{"formula": "a shorted capacitor of tetragonal (P4mm) PbTiO3 (001) between RuO2-ended SrRuO3(001) electrodes", "case": "21 cation planes thick, ending in PbO, cubic perovskite SrRuO3 strained to fit the film, abrupt single-domain model, at the interface that the polarization points away from", "xc": "r2SCAN+rVV10", "remark": "not checked against measurements", "surface density of contacts between the film's O and the electrode's Ru [per nm²]": 6.6, "minimum O(film)–Ru(electrode) interatomic distance d_min [Å]": 1.93, "average O(film)–Ru(electrode) contact distance [Å]": 1.93}
{"formula": "a shorted capacitor of tetragonal (P4mm) BaTiO3 (001) between RuO2-ended SrRuO3(001) electrodes", "case": "17 cation planes thick, ending in BaO, at -2% biaxial strain, cubic perovskite SrRuO3 strained to fit the film, abrupt single-domain model, at the interface that the polarization points toward", "xc": "r2SCAN+rVV10", "remark": "not checked against measurements", "surface density of contacts between the film's O and the electrode's Ru [per nm²]": 6.6, "minimum O(film)–Ru(electrode) interatomic distance d_min [Å]": 2.12, "average O(film)–Ru(electrode) contact distance [Å]": 2.12, "surface density of contacts between the film's Ba and the electrode's O [per nm²]": 26.5, "minimum Ba(film)–O(electrode) interatomic distance d_min [Å]": 2.77, "average Ba(film)–O(electrode) contact distance [Å]": 2.77}
{"formula": "orthorhombic (Pca2_1) Hf₀.₅Zr₀.₅O₂(111) ferroelectric capacitor with Ru(0001) electrodes at zero bias", "case": "6 cation planes thick, ordered alloy, hcp Ru strained to fit the film, abrupt single-domain model, polarization counted from cubic fluorite, with La in place of all the outermost cations and 1/2 O removed for each outermost cation at its top interface, polarized away from the top interface, at the interface that the polarization points away from", "xc": "r2SCAN+rVV10", "remark": "not checked against measurements; the film reconstructed here", "surface density of contacts between the film's O and the electrode's Ru [per nm²]": 13.3, "minimum O(film)–Ru(electrode) interatomic distance d_min [Å]": 2.12, "average O(film)–Ru(electrode) contact distance [Å]": 2.20, "surface density of contacts between the film's La and the electrode's Ru [per nm²]": 37.6, "minimum La(film)–Ru(electrode) interatomic distance d_min [Å]": 3.19, "average La(film)–Ru(electrode) contact distance [Å]": 3.68}
{"formula": "wurtzite ZnO(0001) film sandwiched between O-terminated RuO₂(101) electrodes under short-circuit conditions", "case": "8 cation planes thick, rutile RuO2 strained to fit the film, abrupt single-domain model, at the interface that the polarization points away from", "xc": "r2SCAN+rVV10", "remark": "not checked against measurements", "surface density of contacts between the film's O and the electrode's Ru [per nm²]": 8.3, "minimum O(film)–Ru(electrode) interatomic distance d_min [Å]": 1.93, "average O(film)–Ru(electrode) contact distance [Å]": 2.06, "surface density of contacts between the film's Zn and the electrode's O [per nm²]": 5.5, "minimum Zn(film)–O(electrode) interatomic distance d_min [Å]": 2.02, "average Zn(film)–O(electrode) contact distance [Å]": 2.06}